Computed values

HSE03 gives the (0 0 1) facet of Ni7Co4Fe (space group #2) (6.0 Å film) an E_vac − E_F of 4.4 eV.
DFT-HSE06 predicts that the (0 0 1) facet of Mn2Ge (space group #139) (12.3 Å film) has an E_vac − E_F of 3.6 eV.
r2SCAN+SOC predicts that the (1 0 0) facet of AgBaSi (space group #71) (8.9 Å film) has an E_vac − E_F of 3.1 eV.
DFT-r2SCAN predicts that the (1 0 0) facet of Pd2Co (space group #12) (4.8 Å film) has an E_vac − E_F of 4.8 eV.
MS-PBEl predicts that a two-dimensional (2D) nanosheet of TiNb2Se6 (space group #12) (2 layers) has an E_vac − E_F of 5.0 eV.
mBEEF predicts that the (1 0 0) facet of Nb5HfC4 (space group #12) (19.9 Å film) has an E_vac − E_F of 4.2 eV.
DFT-PBEsol gives the (11-20) facet of Cu2YCaGe2 (space group #164) (4.2 Å film) an E_vac − E_F of 3.4 eV.
HISS predicts that a (100)-oriented film of WTa4C5 (about 14 Å thick ({211} on the underlying cubic axes)) has an E_vac − E_F of 4.2 eV.
DFT-PBEsol predicts that the (100) surface of YPd3Au4 (space group Immm) (9.9 Å film) has an E_vac − E_F of 4.5 eV.
DFT-r2SCAN gives the (001) surface of Mg3PdZn (space group C2/m) (11.3 Å film) an E_vac − E_F of 3.7 eV.
DFT (LDA) gives the (110) surface of Mn2CoSn (space group F-43m) (4.2 Å film) an E_vac − E_F of 4.3 eV.
DFT-PBEsol gives the (0 1 0) facet of W3Nb4 (space group #8) (4.8 Å film) an E_vac − E_F of 3.7 eV.
BEEF-vdW gives the (001) surface of Au2Ga5 (space group C2/c) (12.3 Å film) an E_vac − E_F of 4.4 eV.
HISS gives the (11-20) surface of SrCaAu2Ga2 (space group P-3m1) (6.8 Å film) an E_vac − E_F of 3.4 eV.
DFT-HSE06 predicts that a (100)-oriented film of Zn4AgNi (about 13 Å thick ({001} on the underlying tetragonal axes)) has an E_vac − E_F of 3.7 eV.
DFT-r2SCAN gives the (1 1 0) facet of RhNbTaTi (space group #99) (6.7 Å film) an E_vac − E_F of 4.3 eV.
DFT-HSE06 gives the (1 0 0) facet of NbLaPO (space group #129) (10.0 Å film) an E_vac − E_F of 3.4 eV.
DFT-HSE06 predicts that the (11-20) facet of hafnium indium carbide (space group #160) (8.2 Å film) has an E_vac − E_F of 3.3 eV.
MS0 gives the (1 0 0) facet of Hf3CSb (space group #63) (7.0 Å film) an E_vac − E_F of 3.3 eV.
DFT-PBEsol gives the (110) surface of Hf2Au3 (space group I4/mmm) (9.8 Å film) an E_vac − E_F of 4.5 eV.
DFT-r2SCAN gives the (0 0 1) facet of FeSbSe (space group #14) (11.3 Å film) (remark: doubtful) an E_vac − E_F of 4.5 eV.
DFT-r2SCAN gives the (111) surface of Hf6In2S (space group Fm-3m) (15.8 Å film) an E_vac − E_F of 4.0 eV.
DFT-HSE06 predicts that the (10-10) facet of PdZr6Te2 (space group #189) (13.3 Å film) has an E_vac − E_F of 3.7 eV.
r2SCAN+D3(BJ)-ATM gives the (1 0 1) facet of AlAu5Mg4 (space group #123) (12.7 Å film) an E_vac − E_F of 3.9 eV.